DFT results

- ordered Hf0.5Zr0.5O2 (space group Pc), substitutional Sr impurity at the Hf site adjacent to a substitutional Ta impurity at the Hf site, polar orthorhombic phase, Hf and Zr in alternate (001) planes, charge -2, spin 1/2, about C1 symmetry, nucleus: O with 2 Zr at 2.09 to 2.12 Å, 1 Ta at 2.14 Å and 1 Sr at 2.33 Å, 2.14 Å from the atom with the most spin: HSE06 principal ¹⁷O hyperfine value (smallest in size) 4.69 MHz, principal ¹⁷O hyperfine value (middle in size) -5.62 MHz, principal ¹⁷O hyperfine value (largest in size) 5.81 MHz, core-polarization part of the isotropic ¹⁷O hyperfine coupling 1.40 MHz